Calculated properties

Br on the O site (BrO) in bixbyite indium oxide (net magnetization 0 μB (q = +3), 1 μB (q = +2)) was studied in HSE06 (remark: from an extrapolated curve; such values missed their lab check), where its E(q = +3, R$_{eq}$ of q = +2) − E(q = +3, R$_{eq}$ of q = +3) equals 1.72 eV, its HR factor, q = +3, starting at the q = +2 geometry equals 50, its E(q = +2, R$_{eq}$ of q = +3) − E(q = +2, R$_{eq}$ of q = +2) equals 2.05 eV and its HR factor, q = +2, starting at the q = +3 geometry equals 94.

Within RPBE, a lone Ag adatom on 3% biaxially compressed Rh(111) (remark: not checked against measurements) is found to have a lowest-barrier direction's hop activation energy of 0.058 eV.